Calculated properties

With PET-OMat-S (machine-learned potential), we obtain for NbMo3Cu2Al6 in P3m1 a formation energy of -0.2 eV per atom.
With GAM, we obtain for SrZn2 in P63/mmc (remark: doubtful: it includes the strain energy of another functional's geometry) a formation energy of 0.0 eV per atom.
Calculations on WReSSe3 in Pmn21 with TM (remark: doubtful: it includes the strain energy of another functional's geometry) yield a formation energy of -0.4 eV per atom.
With DFT-HSE06, we obtain for BaAuSn in P63/mmc (remark: doubtful: it includes the strain energy of another functional's geometry) a formation energy of -0.7 eV per atom.
With DFT-PBEsol, we obtain for Pb6STe5 in C2/m a formation energy of -0.4 eV per atom.
Calculations on Nb2Mn3Al in P63/mmc with DFT-r2SCAN yield a formation energy of -0.1 eV per atom.
With DFT-PBEsol, we obtain for ZrO2 in Pbcn a formation energy of -3.5 eV per atom. Experiment gives ZrO2 (phase not stated) a formation enthalpy of -1097.5 kJ/mol (single crystal, 298.15 K, combustion calorimetry).
Calculations on Mo2Ru3Ni in P3m1 with PET-OMat-S (machine-learned potential) yield a formation energy of 0.1 eV per atom.